monoclinic Li2SiS3 in Cc, No. 9 | DFT-LDA (remark: doubtful) | reciprocal of the direction-averaged inverse hole effective mass 2.157 mₑ
tetragonal NaK2F3 in I4/mmm, No. 139 | TM (remark: doubtful) | reciprocal of the direction-averaged inverse hole effective mass 3.720 mₑ
monoclinic LaHSe2 in P2_1/m, No. 11 | DFT (PBEsol) (remark: doubtful) | reciprocal of the direction-averaged inverse hole effective mass 0.543 mₑ
monoclinic ScCuSSe in C2/m, No. 12 | HISS | reciprocal of the direction-averaged inverse hole effective mass 0.369 mₑ
tetragonal ZnHfN2 in I4_1/amd, No. 141 | AM05 | reciprocal of the direction-averaged inverse hole effective mass 0.561 mₑ | energy difference ΔE with respect to the P3m1 phase 63.54 meV/atom
In2Ga2AlAs5 in I-4m2 | DFT (PBEsol) (remark: doubtful: the gap is so narrow that the bands may be inverted) | reciprocal of the direction-averaged inverse hole effective mass 0.050 mₑ
tetragonal LaSc2O4I in P4/mmm, No. 123 | r2SCAN meta-GGA | reciprocal of the direction-averaged inverse hole effective mass 0.602 mₑ
RbLiSnCl6 in P312 | BLYP (remark: doubtful) | reciprocal of the direction-averaged inverse hole effective mass 5.605 mₑ